DFT results

Q: What does HSE06 give for V_O–F complex near the a-Al2O3/a-InGaZnO4 interface (within non-crystalline InGaZnO4, 6.6 Å from interface no. 2) (remark: one site in one model; a lower structure may be missing; not checked against measurements)?
A: The binding energy (positive if bound) relative to interstitial F 6.3 Å into the amorphous InGaZnO4 (Fermi level at the VBM of amorphous InGaZnO4) is 1.46 eV.